First-principles data

## amorphous SiO2 with 4.1 OH per nm², band of the Si-O stretch of OH bonded to Si (mixed with the bend of OH bonded to Si; motion of the slab's own bonds; the higher in wavenumber of 2 such; one mode per cell) at the reacting site before the step O-H* + O-Hf(NEtMe)3* → (O)2Hf(NEtMe)2* + HNEtMe (earlier: Hf(NEtMe)4 binds at O-H and loses NEtMe as HNEtMe), 1.5 nm² cell
r2SCAN+rVV10 results
remark: not checked against measurements; one small patch, and a learned potential made the glass
infrared intensity (per cell, field normal to the surface): 5.9 km/mol